r²SCAN run on triclinic Al₄Be₃O₉ (1 1 1) in P1̄ finished: surface formation energy = 1.58 J m-2
r2SCAN+rVV10 run on trigonal Sc₂CoMgSbI₄ (011̄3) in P3m1, spin polarisation off (remark: may be polar) finished: surface formation energy = 0.60 J m-2
r²SCAN run on Ca3Ti2O7 in Cmc21, (110) surface finished: surface formation energy = 1.08 J m-2
r²SCAN run on tetragonal BiY₂O₂ (1 0 5) in I4/mmm finished: surface formation energy = 1.04 J m-2
r2SCAN+rVV10 run on NaCdAs7O18 in R3m, (11-20) surface finished: surface formation energy = 1.15 J m-2
r2SCAN+rVV10 run on orthorhombic Y₃Si₄ (0 1 0) in Cmcm finished: surface formation energy = 0.66 J m-2
r2SCAN+rVV10 run on rhombohedral Be₃Ti (0001) in R3̄m finished: surface formation energy = 2.70 J m-2
r²SCAN run on tetragonal Co₅Fe₄ (2 1 1) in I4/mmm finished: surface formation energy = 2.81 J m-2
r2SCAN+rVV10 run on tetragonal ordered CdTe₀.₅Se₀.₅ (0 0 1) in P4̄m2 finished: surface formation energy = 0.50 J m-2
r2SCAN+rVV10 run on monoclinic Sc₄Cs₂O₇ (0 0 1) in C2/m finished: surface formation energy = 0.33 J m-2
r²SCAN run on monoclinic SnZnNa₂O₄ (2 3 0) in Pc (remark: perhaps lowered by a distortion) finished: surface formation energy = 0.72 J m-2
r2SCAN+rVV10 run on monoclinic Sn₃Zn₂CdN₆ (2 3 0) in Pc finished: surface formation energy = 1.72 J m-2